First-principles data

DFT (r2SCAN) run on NiRu2 [C2/c] finished: plasma frequency = 4.10 eV, Fermi-surface rms average of v_F = 2.81 ×10⁵ m/s, ρ_0 × λ = 9.43 ×10⁻¹⁶ Ω m², minimum plasma frequency = 3.89 eV, maximum plasma frequency = 4.42 eV, ρλ along the most favorable axis = 7.95 ×10⁻¹⁶ Ω m²
DFT (r2SCAN) run on ZnCu3Mg2 [P63/mmc] finished: width of the energy range where the principal components of Re ε differ in sign = 0.00 eV, average interband dielectric loss factor ε″ over the 800–2500 nm band = 57